CsRbLiSb in P21/m; revTPSS; energy at which optical absorption first reaches 10 per micrometre 1.855 eV; optical reflectivity at a wavelength of 589 nm 36.15 %; refractive index at a wavelength of 589 nm 3.674; imaginary refractive index (589 nm) 1.081; refractive index at a wavelength of 193 nm 1.024; imaginary refractive index (193 nm) 0.791
TaMoSe4 in Pm, 2D sheet, 1 layer; r2SCAN+D3(BJ); mean distance to the closest neighbouring atom 2.552 Å; geometric thickness (center to center of the outermost atoms) 3.328 Å; a-axis length 3.393 Å; cell parameter along the b axis 5.881 Å
Mn2FeB2 in P4/mbm, neutral manganese vacancy, 40-atom cell, from the pure elements; PET-OMat-S (machine-learned potential); energy of formation 2.67 eV
gold(III) oxide chloride in R-3, hydrogen-on-oxygen substitution, 1 in 12; HSE; calculated largest spacing between adjacent energy levels near the Fermi level 1.224 eV; calculated HOMO-LUMO gap 1.224 eV; net magnetic moment of the simulation cell (spin only) 1 μB; max. atomic spin moment ms 0.278 μB